Compound	Symmetry	Method	Lowest optical phonon at the zone centre (negative if imaginary) [cm⁻¹]
MgGeZn3O5	Imm2	SevenNet-l3i5 (machine-learned potential)	-162.6